We ran r2SCAN meta-GGA on the (001) facet of Ti2VC3 [Immm] (13.5 Å thick layer) (remark: doubtful: it includes the strain energy of another functional's geometry) and found that its surface energy is 3.66 J/m^2.
When the (110) facet of L21 Co2FeAl (8.0 Å thick layer) is calculated with DFT (PBE), the electronic DOS in a window of about ±0.2 eV centered on the Fermi energy is 0.679 states/eV per atom, the spin polarization near the Fermi level is -24.59 % and the largest local magnetic moment (spin contribution) is 2.642 μB.
When TiO2 [P6222] is calculated with LAK (remark: doubtful: it includes the strain energy of another functional's geometry), the heat of formation is -3.24 eV atom⁻¹. Experimentally, TiO2 (phase not stated) has a formation enthalpy of -944 kJ/mol (298 K).
We ran r2SCAN meta-GGA on Li2NbVF6 [R3] (remark: doubtful) and found that its effective mass of electrons is 7.71 mₑ.
When a neutral Mo-on-Se antisite (site 3 of 6) in WMoSSe3 [P3m1] (36-atom cell, from the pure elements) is calculated with rev-vdW-DF2, the energy of formation is 4.68 eV.
We ran DFT (PBE) on the (100) facet of TiNbO4 [Cmmm] (10.0 Å thick layer) and found that its work function Φ is 4.73 eV.
When ordered Mg0.4Zn0.6O [R3m] is calculated with DFT (PBE), the heat of formation is -1.89 eV atom⁻¹.
When a film, in (001) orientation, of K (ca. 8 Å thick, outermost potassium exchanged for cesium) is calculated with DFT (PBEsol), the work function Φ is 2.00 eV.
When Sn3S2Se4 [Cm] is calculated with PBE+D3(BJ), the cell volume per atom is 24.6 Å3/atom.
We ran DFT (PBE) on the (100) facet of W3Ge2Si4 [C2/m] (12.0 Å thick layer) and found that its electronic DOS in a window of about ±0.2 eV centered on the Fermi energy is 0.661 states/eV per atom.
When CuInSSe [R3m] is calculated with DFT (PBE) (remark: doubtful), the elastic stiffness constant C44 is 13.23 GPa, the νH is 0.331, the speed of sound (longitudinal, polycrystalline) is 3.844 km/s, the vt (polycrystal) is 1.931 km/s and the Debye temperature from elastic wave velocities is 225.2 K.
We ran DFT (PBEsol) on V(Al)⁰ (site 3 of 3) in Al5InN6 [P2/m] (24-atom supercell, elemental reference states) and found that its energy of formation is 7.78 eV.